Q: What does r²SCAN give for the Sn-O pair (Sn$_{C}$–O$_{C}$) in cubic diamond (C) (charge 0, Cs symmetry)?
A: The average distance between the defect O atom and 2 neighboring C atoms is 1.395 Å and the total spin magnetic moment is 0 μ_B.

Task: estimate the harmonic transition-state theory on RPBE//rev-vdW-DF2 result for decomposition of adsorbed CHCCHCHCHC to adsorbed CCHCHCHC and adsorbed CH on the Pt(111) surface.
Answer: log10 of the forward rate coefficient in s⁻¹ at 200 °C 0.9, log10 of the forward rate coefficient in s⁻¹ at 300 °C 3.1, log10 of the forward rate coefficient in s⁻¹ at 400 °C 4.6 and 300 °C reverse rate constant per site at unit coverages, log10(k/s⁻¹) -1.0

Q: What does r²SCAN give for an In atom (bonded to 5 O; 2.77 Å from the defect) at interstitial H (charge +1; as a hydroxyl; nearest metals Ga at 2.6 Å, In at 2.7 Å, In at 2.8 Å, In at 2.8 Å and Ga at 3.1 Å) in amorphous oxide of In and Ga in the atomic ratio 2:1 (remark: not checked against measurements; a learned potential made the glass; without the cell's charged background, about 0.2 eV higher per unit of positive charge; with the core hole its sign may differ)?
A: The ΔE$_{B}$(In 1s, initial state) with respect to the pristine-film In average is -0.15 eV and the initial-state chemical shift of the In 1s XPS binding energy from the same atom's defect-free value is 0.16 eV.

Q: What does PBEsol ΔSCF on r2SCAN+rVV10 geometries give for a surface O atom (bonded to Zr, and to Ta of the adsorbate; 0.1 Å below the adsorbate-free surface's top heavy atom) beside intact adsorbed TaCl5 on hydroxylated ($\bar{1}$11) surface of monoclinic ZrO$_{2}$ with 4.5 bridging OH groups per nm² (coverage 0.75 per nm²) (remark: its lab check passed, but had no case like this; a bond of the surface opens)?
A: The binding energy E$_{b}$ of the oxygen 1s level with respect to the vacuum level of the surface without adsorbates (calibrated to one measured line) is 535.12 eV and the O 1s chemical shift referenced to the substrate's own O 1s line is 0.29 eV.

Q: What does transition-state theory on r2SCAN+rVV10 give for the reaction Si-O + H2 → Si-H + H-O of one molecule with one Si-O bond in borosilicate glass with a 4:15 molar ratio of boron to silicon (model composition Si$_{30}$B$_{8}$O$_{72}$) (at one 1.63 Å bond picked as typical, with the attacked Si bonded to 4 O, and the leaving O to 2 Si at an angle of 124° to the bond) (remark: not checked against measurements; the glass is a bond-switching model; no tunnelling or back reaction)?
A: The base-10 logarithm of the ZPE-inclusive rate prefactor in s⁻¹ at 900 °C is 8.5.

Q: What does r2SCAN with a full core hole give for an O atom (neighbours Ga at 1.81 Å (which has 4 O), In at 2.11 Å (5 O), In at 2.13 Å (5 O)) in amorphous oxide with a metal composition of In:Ga:Zn = 2:1:1 (defect-free, quenched sample 5, 1 eV broadening, energy scale calibrated to ZnO's measured peak) (remark: not checked against measurements; a learned potential made the glass)?
A: The absolute height of the 1st of 4 peaks in the oxygen K-edge absorption spectrum is 0.88 Mb, the O K-edge XANES peak height (absolute cross section, 2nd of 4 peaks) is 1.02 Mb, the maximum cross-section of the 3rd of 4 peaks in the O K-edge absorption spectrum is 0.98 Mb and the maximum cross-section of the 4th of 4 peaks in the O K-edge absorption spectrum is 0.36 Mb.

Q: What does r2SCAN+rVV10 give for a substrate-free SnO$_{2}$ film (tetragonal rutile, P42/mnm) with (110) orientation and 4 layers of cations (2×1 cell, with 1 × (3 O replaced by 2 N) on each face per 43 Å² cell) (remark: not checked against measurements)?
A: The interlayer spacing between cation layers 1 and 2 (numbered from the surface, averaged over both faces) is 3.363 Å and the interlayer spacing between cation layers 2 and 3 (numbered from the surface, averaged over both faces) is 3.366 Å.

Q: What does r2SCAN+rVV10 give for a free-standing (101) film of 6 cation layers cut from tetragonal (P42/nmc) ZrO2 (indexed on a 3.6 × 3.6 × 5.2 Å cell, with 2 H2O taken up on each face, doped with 1 Sr for Zr and 1 O vacancy per 45 Å² cell, dopants in the second cation layer) (remark: not checked against measurements; includes a lasting rearrangement of the host; sensitive to the arrangement of H)?
A: The E$_{vac}$ offset change vs. undoped film (dopant-side face − far face) is -0.85 eV.